First-principles data

Mo2ZnMgN4 in P-3m1 / r²SCAN / formation energy relative to the convex hull 60 meV atom⁻¹ / cohesive energy E_c 4.89 eV atom⁻¹ / theoretical density 7.11 g cm⁻³